First-principles data

Mg3Y2Lu2Co2 (P2/m, No. 10) / PET-OMat-S (machine-learned potential) / B_0 45 GPa
Hf2TaNb3N6 (P3m1, No. 156), Pb(Hf) (site 1 of 2), 1 out of 8 / GGA-PBEsol (remark: doubtful: the average over energy may be far from the value at the Fermi level itself, and can even change the other way) / N(E) within ~0.4 eV of E_F 0.295 states/eV per atom
SrIr2B2 (Fddd), neutral B vacancy, 30-atom cell / GAM / N(E) within ~0.4 eV of E_F 0.253 states/eV per atom
MgCoCuO3 (Pmn21) / GGA-PBEsol (remark: doubtful: the cell and its end members may not have kept one structure) / mixing enthalpy with respect to Pmmn MgCu2O3 and Pmmn MgCo2O3 11.51 meV/atom
Ba3CaRu2O9 (P63/mmc, No. 194), Ca(Ba)^× (site 1 of 2), 30 atoms/cell / GGA-PBEsol (remark: not the ground state; doubtful: a missing or small moment may come from starting with too little spin, or none) / total magnetic moment per cell 7.998 μB / largest local magnetic moment (spin contribution) 1.017 μB
Pb4O2SBr2 (C2/m, No. 12), (010) facet, 8.1 Å thin film / r²SCAN+rVV10 / ionization potential (IP) 5.26 eV
Cd4HgSeTe4 (Imm2, No. 44), (100) facet, 4.5 Å thin film / HSEsol / calculated direct gap E_g,dir 2.510 eV
Ra2CuPoO6 (Fm-3m, No. 225) / r²SCAN / N(E) within ~0.4 eV of E_F 0.287 states/eV per atom
Ba2GeNAs (P21/m, No. 11), H(i)^×, 40-site supercell, all Δμ = 0 relative to the elemental phases / LAK (remark: doubtful: it includes the strain energy of another functional's geometry) / defect formation enthalpy ΔH_f 0.24 eV
SnS2 (R-3m, No. 166), Ca(Sn) (site 2 of 2), 1 out of 12 / r²SCAN+D3(BJ) (remark: doubtful: the cell, or its vacuum, may be too small for this result) / mean dopant–neighbour distance over the 6 closest atoms 2.761 Å
KInTe2 (I4/mcm, No. 140) / PET-OMat-S (machine-learned potential) / single-crystal elastic constant C44 4.74 GPa / isotropic Poisson ratio (VRH) 0.291 / longitudinal sound velocity v_l (polycrystalline) 2.338 km s⁻¹ / shear sound speed (polycrystalline) 1.270 km s⁻¹ / Θ_D (elastic) 127.2 K
In3GaAsSb3 (R3m) / HSE / calculated energy gap between occupied and unoccupied states 0.000 eV